Calculated properties

Task: estimate the MS-B86bl result for the point defect Au_{Mg} in CaMgAg4 (space group F-43m) (substituted fraction x = 1/4).
Answer: average DOS within approximately ±0.4 eV of the Fermi level 0.450 states/eV per atom

Task: estimate the LDA result for a (100) film of MgScZr (about 8 Å thick, with Cd for the outermost Mg).
Answer: average DOS within approximately ±0.2 eV of the Fermi level 1.083 states/eV per atom

Task: estimate the rev-vdW-DF2 result for Yb3LuO4Cl4 (space group Pm).
Answer: average bond length from Yb to its 4 closest atoms 2.214 angstrom and average bond length from Lu to its 4 closest atoms 2.221 angstrom

In experiments on AgGaTe2 (I-42d), a = 6.301, c = 11.96 Å (chalcopyrite, 298 K).
Q: What does r2SCAN give for chalcopyrite AgGaTe2 (remark: doubtful: the k-mesh, or the interpolation on it, may be too coarse)?
A: The unit-cell parameter a is 6.399 angstrom and the cell length c is 12.02 angstrom.

Q: What does MACE-MPA-0 (machine-learned potential) give for the neutral point defect V_{Y} in YCu2As2 (space group P-3m1) (30-atom simulation cell, with respect to the elemental phases)?
A: The formation energy E_f is 4.77 eV.

Task: estimate the rVV10 result for LaCr2Si2C (space group P4/mmm).
Answer: average DOS within approximately ±0.4 eV of the Fermi level 0.732 states/eV per atom

Task: estimate the r2SCAN+D4 result for a 2D form of 4H-CdBr2 (2 monolayers).
Answer: ionisation energy 7.63 eV

Q: What does BLYP give for ScRhAu2 (100) (space group I-4m2) (6.1 Å thick film) (remark: doubtful: it includes the strain energy of another functional's geometry)?
A: The specific surface energy is 1.22 J/m^2.

Q: What does PET-OMat-S (machine-learned potential) give for I substituting for Se (site 1 of 3) in PdGeSe3 (space group C2/m) (1 in 18) (remark: doubtful: it includes the strain energy of another functional's geometry)?
A: The ΔE_sub is 0.35 eV.

Task: estimate the r2SCAN result for Ti8N3O2 (space group C2/m) (remark: doubtful: it includes the strain energy of another functional's geometry).
Answer: enthalpy of formation -1.82 eV/atom

Q: What does r2SCAN give for Pb substituting for Bi in Nb3Bi (space group Pm-3n) (1 in 8)?
A: The unit-cell parameter a is 5.352 angstrom, the mean dopant-site bond length (CN = 12) is 2.994 angstrom and the relative change in mean atomic volume is 0.023 %.

Task: estimate the PBEsol result for HPN2 (100) (space group P2_12_12_1) (7.0 Å thick film).
Answer: ionisation energy 5.80 eV

Q: What does HSE06 give for Ge substituting for P (site 2 of 2) in Al7P6Sb (space group R3) (1 in 24)?
A: The computed largest energy gap near the Fermi level is 1.479 eV and the computed gap between the highest occupied and lowest unoccupied levels is 0.000 eV.

Task: estimate the PBEsol result for Ge substituting for P (4-fold site) in Ca2AgZn2P3 (space group P63/mmc) (1 in 18).
Answer: ΔE_sub 1.07 eV

Task: estimate the TM result for a neutral Fr interstitial in Fr2WF6 (space group Fm-3m) (36-atom cell) (remark: doubtful: the average over energy may be far from the value at the Fermi level itself, and can even change the other way).
Answer: average DOS within approximately ±0.4 eV of the Fermi level 0.906 states/eV per atom

Q: What does r2SCAN give for Rb2HgGeSe4 (001) (space group I-42m) (6.9 Å thick film)?
A: The specific surface energy is 0.58 J/m^2.